Within r²SCAN+rVV10, an In2Se3-tet/WSe2 heterobilayer is found to have an interlayer binding energy of 14.5 meV/Å², an interface spacing of 3.52 angstrom and an interface dipole Δ of 0.0176 eV.

Within r²SCAN+rVV10, a HfSSe/PtTe2 heterobilayer (remark: unreliable, as it has next to no gap) is found to have an interlayer binding energy of 14.4 meV/Å², an interface spacing of 3.58 angstrom and an interface dipole Δ of 0.262 eV.

a phosphorene/In2Se3-tet heterobilayer was studied in r²SCAN+rVV10, where its interlayer binding energy equals 15.0 meV/Å², its interface spacing equals 3.49 angstrom and its interface dipole Δ equals 0.0536 eV.

Within r²SCAN+rVV10, a WS2/HfS2 heterobilayer is found to have an interlayer binding energy of 15.8 meV/Å², an interface spacing of 3.38 angstrom and an interface dipole Δ of -0.0279 eV.

Within r²SCAN+rVV10, a HfSe2/W0.75Mo0.25Te2 heterobilayer (remark: unreliable, as it has next to no gap) is found to have an interlayer binding energy of 15.6 meV/Å², an interface spacing of 3.65 angstrom and an interface dipole Δ of 0.137 eV.

Within r²SCAN+rVV10, a WTeS/WTe2 heterobilayer is found to have an interlayer binding energy of 17.9 meV/Å², an interface spacing of 3.62 angstrom and an interface dipole Δ of 0.137 eV.

a PtSeS/PtSeTe heterobilayer was studied in r²SCAN+rVV10, where its interlayer binding energy equals 15.7 meV/Å², its interface spacing equals 3.46 angstrom and its interface dipole Δ equals 0.410 eV.

Within r²SCAN+rVV10, a ZrS2/SiH heterobilayer (remark: unreliable, as it has next to no gap) is found to have an interlayer binding energy of 8.66 meV/Å², an interface spacing of 2.66 angstrom and an interface dipole Δ of 0.0407 eV.

Within r²SCAN+rVV10, a WSe2/W0.75Mo0.25Te2 heterobilayer is found to have an interlayer binding energy of 17.4 meV/Å², an interface spacing of 3.72 angstrom and an interface dipole Δ of 0.0517 eV.

Within r²SCAN+rVV10, a BiITe/antimonene heterobilayer is found to have an interlayer binding energy of 12.0 meV/Å², an interface spacing of 3.68 angstrom and an interface dipole Δ of -0.0161 eV.

a CdI2/SnSe2 heterobilayer was studied in r²SCAN+rVV10, where its interlayer binding energy equals 10.6 meV/Å², its interface spacing equals 3.67 angstrom and its interface dipole Δ equals -0.0685 eV.

Within r²SCAN+rVV10, a MoTeS/W0.75Mo0.25S2 heterobilayer is found to have an interlayer binding energy of 17.9 meV/Å², an interface spacing of 3.36 angstrom and an interface dipole Δ of 0.0686 eV.

a PtTeSe/ZrS2 heterobilayer was studied in r²SCAN+rVV10, where its interlayer binding energy equals 14.5 meV/Å², its interface spacing equals 3.31 angstrom and its interface dipole Δ equals -0.0644 eV.

Within r²SCAN+rVV10, a HfSeS/WSSe heterobilayer is found to have an interlayer binding energy of 15.6 meV/Å², an interface spacing of 3.51 angstrom and an interface dipole Δ of 0.0518 eV.

Within r²SCAN+rVV10, PtTeS on PtS2 is found to have an interlayer binding energy of 15.3 meV/Å², an interface spacing of 3.25 angstrom and an interface dipole Δ of 0.125 eV.

Within r²SCAN+rVV10, a PtS2/WSSe heterobilayer is found to have an interlayer binding energy of 16.5 meV/Å², an interface spacing of 3.47 angstrom and an interface dipole Δ of 0.120 eV.

Within r²SCAN+rVV10, a BiTeI/WSi2N4 heterobilayer is found to have an interlayer binding energy of 14.3 meV/Å², an interface spacing of 3.51 angstrom and an interface dipole Δ of 0.0834 eV.

Within r²SCAN+rVV10, a MoSe2/W0.75Mo0.25Te2 heterobilayer is found to have an interlayer binding energy of 17.4 meV/Å², an interface spacing of 3.69 angstrom and an interface dipole Δ of 0.0938 eV.

a SnS2/MgAl2S4 heterobilayer was studied in r²SCAN+rVV10, where its interlayer binding energy equals 12.2 meV/Å², its interface spacing equals 3.49 angstrom and its interface dipole Δ equals 0.0503 eV.

a PtO2/PdS2 heterobilayer was studied in r²SCAN+rVV10, where its interlayer binding energy equals 16.9 meV/Å², its interface spacing equals 2.84 angstrom and its interface dipole Δ equals 0.245 eV.

Within r²SCAN+rVV10, a SnS2/MoTe2 heterobilayer (remark: unreliable, as it has next to no gap) is found to have an interlayer binding energy of 14.6 meV/Å², an interface spacing of 3.65 angstrom and an interface dipole Δ of 0.0528 eV.

Within r²SCAN+rVV10, a HfS2/MoTeSe heterobilayer is found to have an interlayer binding energy of 15.7 meV/Å², an interface spacing of 3.38 angstrom and an interface dipole Δ of 0.0587 eV.

Within r²SCAN+rVV10, a PtS2/MoSeS heterobilayer is found to have an interlayer binding energy of 16.1 meV/Å², an interface spacing of 3.35 angstrom and an interface dipole Δ of -0.00516 eV.

Within r²SCAN+rVV10, an InSe/ZnPS3 heterobilayer is found to have an interlayer binding energy of 12.4 meV/Å², an interface spacing of 3.52 angstrom and an interface dipole Δ of 0.0379 eV.

Within r²SCAN+rVV10, a ZrSe2/ZrS2 heterobilayer is found to have an interlayer binding energy of 13.7 meV/Å², an interface spacing of 3.33 angstrom and an interface dipole Δ of -0.0156 eV.

a ZrS2/MoTeSe heterobilayer was studied in r²SCAN+rVV10, where its interlayer binding energy equals 15.8 meV/Å², its interface spacing equals 3.35 angstrom and its interface dipole Δ equals 0.115 eV.

a ZrNBr/GaSe heterobilayer was studied in r²SCAN+rVV10, where its interlayer binding energy equals 12.6 meV/Å², its interface spacing equals 3.58 angstrom and its interface dipole Δ equals -0.0263 eV.

a WSSe/ZrSeS heterobilayer was studied in r²SCAN+rVV10, where its interlayer binding energy equals 15.7 meV/Å², its interface spacing equals 3.46 angstrom and its interface dipole Δ equals -0.0914 eV.

MoTeS on MoS2 was studied in r²SCAN+rVV10, where its interlayer binding energy equals 17.7 meV/Å², its interface spacing equals 3.36 angstrom and its interface dipole Δ equals 0.0305 eV.

a ZrSSe/W0.5Mo0.5Te2 heterobilayer was studied in r²SCAN+rVV10 (remark: unreliable, as it has next to no gap), where its interlayer binding energy equals 15.8 meV/Å², its interface spacing equals 3.66 angstrom and its interface dipole Δ equals 0.231 eV.

Within r²SCAN+rVV10, a ZrSSe/SiH heterobilayer (remark: unreliable, as it has next to no gap) is found to have an interlayer binding energy of 8.68 meV/Å², an interface spacing of 2.74 angstrom and an interface dipole Δ of 0.0749 eV.

Within r²SCAN+rVV10, MoS2 on HfSSe is found to have an interlayer binding energy of 15.8 meV/Å², an interface spacing of 3.41 angstrom and an interface dipole Δ of -0.00493 eV.